Calculated properties

At the DFT (r2SCAN) level, Cs3Rb2CuBi2 [R-3m] (remark: doubtful) shows a hole effective mass (harmonic mean over directions) of 1.145 m0.
At the r2SCAN+D3(BJ) level, an isolated sheet of Bi5SbS4Te5 [Cm, #8] (1 monolayer) shows a hole effective mass (harmonic mean over directions) of 1.176 m0.
According to hybrid DFT (HSE06), HfSn3O8 [P2] (remark: doubtful) has a hole effective mass (harmonic mean over directions) of 2.294 m0.
According to EV93, CdAl4SbP3Se [Pm, #6] has a hole effective mass (harmonic mean over directions) of 0.346 m0.
At the DFT-PBEsol level, SrPb2Te3 [Immm] shows a hole effective mass (harmonic mean over directions) of 0.171 m0, a Hill shear modulus of 22.39 GPa, a Young's modulus E in the Hill approximation of 56.92 GPa, a ν (Hill average) of 0.271, a speed of sound (longitudinal, polycrystalline) of 3.169 km/s and a shear sound speed (polycrystalline) of 1.776 km/s.
At the mBEEF level, Mg2CdZnTe4 [R3m, #160] shows a hole effective mass (harmonic mean over directions) of 0.358 m0.
At the r2SCAN+D3(BJ) level, Sn2SSe3 [P2/m] (remark: doubtful) shows a hole effective mass (harmonic mean over directions) of 0.822 m0.
According to rVV10, AlOCl [Pca21, #29] has a hole effective mass (harmonic mean over directions) of 1.576 m0.
According to PBEsol+D3(BJ), BaSb2B2O7 [R32, #155] has a hole effective mass (harmonic mean over directions) of 1.068 m0.
According to DFT (r2SCAN), MgC2 [C2/m] has a hole effective mass (harmonic mean over directions) of 1.456 m0.
At the DFT-PBEsol level, Ba3HfTiMnO9 [P3m1, #156] shows a hole effective mass (harmonic mean over directions) of 2.413 m0, a largest on-site spin moment of 2.633 Bohr magnetons, a magnetocrystalline anisotropy energy (positive for an easy axis) of 0.000 meV/atom, a magnetocrystalline anisotropy energy density (positive for an easy axis) of -0.002 MJ/m³, a μ_orb of the most magnetic element of -0.025 Bohr magnetons and an energy of mixing ΔE_mix (reference states: Ba3Hf2MnO9 and Ba3Ti2MnO9, both in space group P-3m1) of 0.987 meV/atom.
According to DFT (r2SCAN), RuSbS [P21] has a hole effective mass (harmonic mean over directions) of 0.672 m0.